According to LDA, CdSiPAs in I212121 has a theoretical bandgap of 1.02 eV. According to HSE06, LaKSe2 in R-3m has a theoretical bandgap of 3.03 eV. At the r2SCAN level, V2ZnN4 in Fd-3m shows a theoretical bandgap of 0.00 eV. According to r²SCAN+SOC, O in P42/mnm (at 4.5 GPa) has a theoretical bandgap of 1.16 eV. According to HSE06, Rh4TiAl5 in P4/mmm has a theoretical bandgap of 0.00 eV. According to HSE06, Li2KPS4 in I-42m (fixed KLi2AsS4 cell) has a theoretical bandgap of 3.66 eV. According to HISS, BaMgSi in P4/nmm has a theoretical bandgap of 0.00 eV. At the HSE06 level, AlKSeTe in I212121 (uniaxial [010] strain of +3.6%, laterally clamped) shows a theoretical bandgap of 3.25 eV. According to r²SCANh, Li2MgZnN2 in R3m has a theoretical bandgap of 2.63 eV. At the HLE17 level, GaCd2NaSe4 in I-4 shows a theoretical bandgap of 1.74 eV. According to DD-PBE0, ScMgRbCl6 in P312 has a theoretical bandgap of 7.94 eV. According to mBEEF, GaNaSi in P63/mmc has a theoretical bandgap of 0.61 eV. According to optB88-vdW, AlFeReCr in Pmmm has a theoretical bandgap of 0.00 eV. At the PBEsol level, Ge3SeTe2 in P3m1 (under biaxial strain of +2.4% in the (0001) plane, other dimensions fixed) shows a theoretical bandgap of 0.53 eV. According to HSE06, Tl3Sr2BaS3Cl3 in Cm (under biaxial strain of -2% in the (001) plane) has a theoretical bandgap of 3.60 eV. At the GLLB-SC level, Ba3STe2 in P-3m1 shows a theoretical bandgap of 3.32 eV.